Simulation summary

## Ag5Au6Ga [Cmmm]
DFT-r2SCAN results
interband ε2 (3 eV): 7.2
interband ε2 (5 eV): 4.4